Compound, Case, Theory, Remark, Result
O vacancy with added H near the amorphous Al2O3/amorphous In3GaZn2O8 interface, distance from interface 1 into the amorphous Al2O3: 1.3 Å, HISS, one site in one model; one charge is only metastable; the passivant doesn't stay bonded at the defect; includes a wider rearrangement of the stack; its depth differs with its charge; the same calculation in HSE06 missed its lab check, transition level above valence band of amorphous In3GaZn2O8 (+3/+1) 3.53 eV
oxygen interstitial close to the amorphous HfO2/amorphous In3GaZn2O8 interface, "at a depth of 2.8 Å in amorphous HfO2 from interface 1, bonded to 3 Hf + 1 O for q = +2 and to 3 Hf for q = -2", HISS, one site in one model; includes a wider rearrangement of the stack; the defect moves or rebonds away from this site; the same calculation in HSE06 missed its lab check, transition level above valence band of amorphous In3GaZn2O8 (0/-2) 1.58 eV